Crystal & Symmetry & System & Method & Remark & Ta 4f XPS chemical shift vs. Ta on the Hf site (q = +1) [eV] \\
\hline
ZrHfO$_{4}$ & #7 & Ta–Si defect pair (Ta$_\text{Hf}$–Si$_\text{Hf}$), polar orthorhombic phase, Hf and Zr in alternate (001) planes, charge +1, atom: Ta with 7 O at 1.91 to 2.29 Å, part of the defect & PBEsol ΔSCF on r2SCAN geometries & such values missed their lab check, which had only other elements; the frozen core may make Ta's shifts 10 to 20% too large & -0.29 \\